DFT results

Formula, Space group, Functional, Shear modulus [GPa], Young modulus [GPa], ν, Density [g/cm³], K [GPa], A^U
S₈V₄Zn, F4̄3m, r2SCAN meta-GGA, 46.3, 116, 0.25, 3.75, 76.8, 0.20
Sc6WBi2, P-62m, r2SCAN meta-GGA, 43.9, 109, 0.24, 6.75, 70.1, 0.17
CuO₈S₂Sr, P1̄, r2SCAN meta-GGA, 33.5, 85.1, 0.27, 4.03, 55.2, 1.1
Ba3Sr3Sb2N2, P63/mmc, r2SCAN+rVV10, 32.8, 77.7, 0.19, 5.24, 41.2, 0.02